Task: estimate the WC result for NiHgGa intermetallic (P4$_{2}$/mmc).
Answer: volume 17 A^3/atom

Task: estimate the GGA-PBEsol result for cobalt zinc germanide (CoZnGe) (Amm2).
Answer: DOS within ~0.4 eV of E$_{F}$ 0.582 states/eV per atom

Task: estimate the PET-OMat-S (machine-learned potential) result for ordered Cu$_{2}$Sn$_{0.5}$Ge$_{0.5}$STe$_{2}$ (Pmm2) (SL with (m, n) = (1, 1)).
Answer: E$_{form}$ -0.2 eV per atom

Task: estimate the GFN1-xTB (tight binding) result for WZ InP.
Answer: second-order elastic constant C$_{44}$ 20.36 GPa, Poisson's ratio (Voigt–Reuss–Hill average) 0.332, Vickers hardness H$_{V}$ from an empirical formula 3.866 GPa, longitudinal wave velocity of the polycrystalline aggregate 4.739 km s⁻¹, S-wave velocity of the polycrystalline material 2.377 km s⁻¹ and Debye temperature Θ$_{D}$ from the average sound velocity 265.5 K
Measurements on InP (F-43m) find a longitudinal speed of sound of 5.13 km/s, a transverse speed of sound of 3.1 km/s and a Debye temperature of 322 K (referred to 0 K). Measurements on InP (sphalerite, F-43m) find a Knoop hardness of 535 kgf/mm² (H15 load). Measurements on InP (zincblende, F-43m) find a Poisson's ratio of 0.37 (single crystal, 300 K, stress and strain within (111) plane, derived from measured elastic constants, ultrasound velocity).

Task: estimate the GGA-PBEsol result for Cu2ScAlO4 (R-3m) (1 + 1 superlattice).
Answer: electron effective mass 0.60 m0

Task: estimate the GGA-PBEsol result for Co$_{3}$Cu intermetallic (Imm2).
Answer: DOS within ~0.4 eV of E$_{F}$ 1.079 states/eV per atom, electron spin polarization in an energy window around E$_{F}$ -64.11 % and max. atomic spin moment m$_{s}$ 1.571 μB

Task: estimate the MACE-MPA-0 (machine-learned potential) result for PdRhAl$_{4}$ intermetallic (P4/nmm) (SL with (m, n) = (2, 2)).
Answer: arithmetic mean of the Voigt and Reuss shear moduli 35.06 GPa, isotropic Young's modulus in the Voigt–Reuss–Hill (VRH) scheme 95.12 GPa, Poisson's ratio (Voigt–Reuss–Hill average) 0.356, longitudinal wave velocity of the polycrystalline aggregate 5.531 km s⁻¹, S-wave velocity of the polycrystalline material 2.612 km s⁻¹ and Debye temperature Θ$_{D}$ from the average sound velocity 339.8 K

Task: estimate the HSE result for TaWRh$_{4}$Ni$_{2}$ intermetallic (Cm) (SL with (m, n) = (2, 2)).
Answer: E$_{form}$ -0.4 eV per atom

Task: estimate the LDA (VWN) result for cobalt nickel silicide (CoNiSi$_{2}$) (P2$_{1}$/m) (SL with (m, n) = (1, 1)).
Answer: DOS within ~0.4 eV of E$_{F}$ 0.367 states/eV per atom

Q: What does LDA give for Heusler Co$_{2}$MnGa?
A: The volume is 11 A^3/atom.

Q: What does r²SCAN+SOC give for AgAuIn$_{4}$ intermetallic (P$\bar{3}$m1) (SL with (m, n) = (2, 2))?
A: The volume is 23 A^3/atom.

Task: estimate the MACE-MPA-0 (machine-learned potential) result for HfGeO$_{4}$ (I4$_{1}$/amd).
Answer: arithmetic mean of the Voigt and Reuss shear moduli 76.84 GPa, isotropic Young's modulus in the Voigt–Reuss–Hill (VRH) scheme 204.2 GPa, second-order elastic constant C$_{11}$ 337.7 GPa, second-order elastic constant C$_{12}$ 81.29 GPa, second-order elastic constant C$_{13}$ 137.8 GPa and second-order elastic constant C$_{33}$ 429.7 GPa

Task: estimate the LDA+SOC result for YOs$_{2}$ intermetallic (Fd$\bar{3}$m).
Answer: DOS within ~0.4 eV of E$_{F}$ 0.950 states/eV per atom

Task: estimate the SevenNet-l3i5 (machine-learned potential) result for ordered AgAuSn$_{0.5}$Ge$_{0.5}$O$_{2}$ (C2) (SL with (m, n) = (1, 1)).
Answer: bulk elastic modulus 55 GPa

Task: estimate the BEEF-vdW result for CuInSeS (Pmm2) (SL with (m, n) = (3, 3)).
Answer: volume 24 A^3/atom

Q: What does optB88-vdW give for barium strontium cobalt germanide (BaSrCoGe) (Pm) (SL with (m, n) = (1, 1)) (remark: doubtful: it includes the strain energy of another functional's geometry)?
A: The E$_{form}$ is -0.3 eV per atom.

Q: What does MACE-MPA-0 (machine-learned potential) give for AgAu (P4/nmm) (4 + 4 superlattice)?
A: The volume is 18 A^3/atom.

Q: What does PET-OMat-S (machine-learned potential) give for CsAuHgTeSe (Pmma) (SL with (m, n) = (2, 2))?
A: The E$_{form}$ is -0.5 eV per atom.

Task: estimate the HSE result for chromium germanide (Cr$_{3}$Ge) (P6$_{3}$/mmc).
Answer: E$_{form}$ 0.8 eV per atom

Q: What does PET-OMAD-S (machine-learned potential) give for Ir$_{4}$In$_{3}$Pb$_{3}$ intermetallic (P2/m) (SL with (m, n) = (1, 1))?
A: The volume is 20 A^3/atom.

Task: estimate the SG4 result for MoPdPt intermetallic (Cmmm) (SL with (m, n) = (1, 1)).
Answer: DOS within ~0.4 eV of E$_{F}$ 0.749 states/eV per atom

Q: What does HSE give for VIr3 (Pm-3m)?
A: The computed E$_{g}$ is 0.0 eV.

Task: estimate the PET-OMat-S (machine-learned potential) result for ordered CrCoSi$_{0.5}$Ge$_{0.5}$ (P$\bar{3}$m1) (SL with (m, n) = (4, 4)).
Answer: E$_{form}$ -0.2 eV per atom

Task: estimate the optB88-vdW result for ordered CaPd$_{2}$Sn$_{0.5}$Ge$_{0.5}$Si (P4mm) (SL with (m, n) = (1, 1)) (remark: doubtful: it includes the strain energy of another functional's geometry).
Answer: E$_{form}$ -0.6 eV per atom